PBEsol gives ZrVAg (P4/nmm) a room-temperature resistivity of 38 μΩ·cm.
OFR2 predicts that MgTiRuIr (F-43m, no. 216) has a D(E) averaged from about 0.2 eV below to about 0.2 eV above E_F of 0.683 states/eV per atom and an average Fermi velocity of 4.515 10⁵ m/s.